DFT results

1. CuZn2AlTe4 in I-42m, No. 121: DFT-r2SCAN (remark: signs depend on the cell's orientation) SHG tensor component d14 46.1 pm/V
2. BaVS3 in Cc: DFT-r2SCAN mean vibrational wavenumber of the Ba sublattice 70 cm-1, mean vibrational wavenumber of the V sublattice 264 cm-1, mean vibrational wavenumber of the S sublattice 224 cm-1
3. Cs2UCl5F in Cm, No. 8: r2SCAN+U (remark: has imaginary modes) most negative phonon frequency -22 cm-1, highest phonon frequency ω_max 513 cm-1, highest zone-centre LO frequency 513 cm-1
4. Pr2Ti2O5S2 in I4/mmm, No. 139: DFT-r2SCAN (remark: without LO-TO splitting) highest Γ-point phonon frequency 889 cm-1
5. ZrNb3C4 in R-3m, No. 166: DFT-r2SCAN λ 0.90, proportion of the total e-ph coupling strength λ carried by the three lowest-lying branches 39 %, T_c 14 K, anisotropic superconducting transition temperature 14 K, T_c^McMillan 15 K, critical temperature T_c estimated with the Allen–Dynes equation 16 K
6. Cd5OS4 in I-4m2, holes: r2SCAN + SOC (remark: The undoped crystal's own electrons and holes change the coefficient by 10 μV/K or more up to 10¹⁸ per cm³ at 900 K, and the second set's often at heavier doping and lower temperature too. Those values hang on the gap, and on giving electrons and holes the same relaxation time. r2SCAN usually makes a gap too narrow. HSE06 gives these bands a gap of 1.72 eV) maximum S²σ/τ at 300 K 12 ×10¹⁰ W/(m K² s), maximum S²σ/τ at 600 K 25 ×10¹⁰ W/(m K² s), maximum S²σ/τ at 900 K 42 ×10¹⁰ W/(m K² s)
7. half-Heusler ZrRhBi: DFT-r2SCAN powder d_eff 174 pm/V, largest second-harmonic generation d coefficient for all-parallel polarisations 238 pm/V, index of refraction 4.161, Miller's delta 0.040 pm/V
8. NaBe4SbO7 in P63mc: DFT-r2SCAN specific heat at constant volume at 298 K 0.672 J/(g K)